Simulation summary

Formula  Case  Functional  Remark  Result
GaEt3 adsorbed on bare anatase TiO2(101)  molecular adsorbate, areal density 0.86 nm⁻²  HSE06-D3//r²SCAN+rVV10  not checked against measurements  adsorption energy, negative when adsorption is favourable -1.57 eV
HCl-adsorbed hydroxylated m-HfO$_{2}$ (001) surface, 7.6 bridging OH groups/nm²  molecular adsorbate, areal density 0.95 nm⁻²  ωB97M-V//r²SCAN+rVV10  not checked against measurements; at best metastable, as a reacted form is lower in r2SCAN+rVV10  adsorption energy, negative when adsorption is favourable -0.31 eV
MgCp2 adsorbed on α-cristobalite SiO2(101) with 4.9 single silanols per nm²  molecular adsorbate, areal density 0.61 nm⁻²  HSE06-D3//r²SCAN+rVV10  the same calculation in r2SCAN+rVV10 missed its lab check; partly dissociated, with a bond stretched by over 18%  adsorption energy, negative when adsorption is favourable -0.92 eV
ZrCl$_{4}$/InP(110) adsorption system with a bare substrate  molecular adsorbate, areal density 0.68 nm⁻²  ωB97M-V//r²SCAN+rVV10  the same calculation in r2SCAN+rVV10 missed its lab check  adsorption energy, negative when adsorption is favourable -1.60 eV
SiHCl$_{3}$ bound to the Si-terminated (210) face of TiSi (unit cell with b < c < a)  -  RPBE//rev-vdW-DF2  the same calculation in rev-vdW-DF2 missed its lab check; some starts fell apart, so it may be short-lived  surface binding energy of the adsorbate, E$_{b}$ (negative if bound) -0.21 eV; E$_{form}$ (ref. HCl(g), SiH$_{4}$(g), H$_{2}$(g)) -2.35 eV
HfCl4 adsorbed on zinc-blende ZnS(110), with one H2S for each top Zn, a third of them split into SH and H  molecular adsorbate, areal density 0.82 nm⁻²  r²SCAN+rVV10  not checked against measurements; at best metastable, as a reacted form is lower in r2SCAN+rVV10  adsorption energy, negative when adsorption is favourable -0.95 eV
NMe3 adsorbed on Ru(0001), with a quarter layer of O in hcp hollows (2×2)  molecular adsorbate, areal density 0.99 nm⁻²  rev-vdW-DF2  not checked against measurements  adsorption energy, negative when adsorption is favourable -1.29 eV
AlMe3 adsorbed on bare bixbyite Y2O3(111)  molecular adsorbate, areal density 0.52 nm⁻²  ωB97M-V//r²SCAN+rVV10  not checked against measurements; counts from the monomer, though the vapour can be largely dimers  adsorption energy, negative when adsorption is favourable -2.95 eV